Calculations on a HfTaMn2(110) slab [P4/mmm, No. 123] (d_slab = 8.7 Å) with DFT (r2SCAN) (remark: doubtful) yield a work function of 4.5 eV. With hybrid DFT (HSE06), we obtain for the (110) surface of Ca4YSe5 [I4/mmm] (11.6 Å film) a work function of 2.2 eV. With MS-PBEl, we obtain for a SnGeTe3(010) slab [Ima2, No. 46] (d_slab = 18.9 Å) (remark: doubtful) a work function of 4.3 eV. With DFT (PBEsol), we obtain for a (100) surface slab of YPd2Si2 (approx. thickness 8 Å, Pt instead of the outermost Pd) a work function of 4.4 eV. With DFT (PBEsol), we obtain for a Co5Al(10-10) slab [P-62m, No. 189] (d_slab = 11.2 Å) a work function of 4.6 eV. Calculations on the (010) surface of NiCu5Al6 [Cmmm] (6.2 Å film) with v2-sregTM yield a work function of 4.7 eV. With hybrid DFT (HSE06), we obtain for a ScZrP2(110) slab [P4/mmm, No. 123] (d_slab = 5.2 Å) (remark: doubtful) a work function of 3.7 eV. Calculations on the (100) surface of V4Cr5 [I4/mmm] (8.6 Å film) with DFT (PBEsol) yield a work function of 4.1 eV. With hybrid DFT (HSE06), we obtain for a (100) surface slab of Ba2Au5Ga (~10 Å thick, indexed on the ordered crystal's axes, outermost Au replaced by Cu) (remark: doubtful: this k-mesh is coarse for a metal) a work function of 3.4 eV. Calculations on a ZrHgS2(100) slab [C2/c, No. 15] (d_slab = 9.3 Å) with BLYP yield a work function of 4.5 eV. With r²SCAN+SOC, we obtain for the (100) surface of MgLaPd2Zn [I-4m2] (8.0 Å film) a work function of 3.6 eV. With DFT (PBEsol), we obtain for a (100) surface slab of Ir4Al (~9 Å thick ({310} of the parent cubic lattice)) a work function of 4.9 eV. Calculations on an IrCo2Al4(0001) slab [R-3m, No. 166] (d_slab = 12.9 Å) with vdW-DF yield a work function of 4.4 eV. With DFT (PBEsol), we obtain for a Ta2Ru5As(100) slab [Pbam, No. 55] (d_slab = 5.4 Å) a work function of 4.3 eV. Calculations on a Hf5Ru4Co(110) slab [P4/mmm, No. 123] (d_slab = 9.1 Å) with DFT (r2SCAN) yield a work function of 4.4 eV. With hybrid DFT (HSE06), we obtain for Te substituting for Cl in a sheet of CaZnAsCl (1 in 8) (remark: doubtful) a work function of 5.2 eV. Calculations on a Zr6SnBi2(10-10) slab [P-62m, No. 189] (d_slab = 20.0 Å) with DFT (r2SCAN) yield a work function of 3.6 eV. With DFT (r2SCAN), we obtain for a (101) surface slab of Cu2Al5 (approx. thickness 8 Å, Ni instead of the outermost Cu) a work function of 4.2 eV. Calculations on a La6PtZn5(100) slab [Cmmm, No. 65] (d_slab = 7.8 Å) with DFT (r2SCAN) yield a work function of 3.1 eV. Calculations on a Ru2CoAl2(001) slab [I4/mmm, No. 139] (d_slab = 21.1 Å) with DFT (PBEsol) yield a work function of 3.3 eV. Calculations on a Sc4PdNi3(10-10) slab [R-3m, No. 166] (d_slab = 3.9 Å) with DFT (LDA) yield a work function of 2.5 eV. Calculations on the (001) surface of AuBiAs [P213] (9.8 Å film) with DFT (r2SCAN) yield a work function of 4.3 eV. Calculations on the (100) surface of NbPt6Ni2 [C2/m] (11.0 Å film) with HSE12s yield a work function of 5.0 eV. Calculations on a Sc6SiSe5(010) slab [C2/m, No. 12] (d_slab = 11.5 Å) with DFT (r2SCAN) yield a work function of 2.9 eV.